Simulation summary

- a free-standing (011) film of 12 cation layers cut from polar orthorhombic (Pca21) ZrO2, polar axis c, 1×2 cell, with 1 × (O²⁻ added on the positive face and O²⁻ taken off on the negative face) per 76 Å² cell: PBEsol on r2SCAN+rVV10 geometries (remark: not checked against measurements; the bare film is only metastable) E(film with charges on its faces) − E(bare film), per charge pair -3.126 eV
- unsupported (110) nanosheet comprising 6 cationic layers of t-HfO2 (P42/nmc), planes indexed using lattice constants 3.6, 3.6, 5.2 Å, after adsorption of 2 NH3 on each face of the 26 Å² cell: r2SCAN+rVV10 (remark: not checked against measurements; it may have no barrier to the lower form; the bare film was held to its symmetry; only metastable) adsorption energy per NH3 relative to the bare film (negative if favorable) -1.049 eV
- unsupported 6-cation-layer (010) slab cleaved from ferroelectric o-Hf0.5Zr0.5O2 (Pca21), polar axis: c, ordering: alternate Hf and Zr planes, adsorbate loading per face: 2 HCl per 27 Å²: LDA on r2SCAN+rVV10 geometries (remark: not checked against measurements; the bare film is only metastable) adsorption energy per HCl relative to the bare film (negative if favorable) -2.144 eV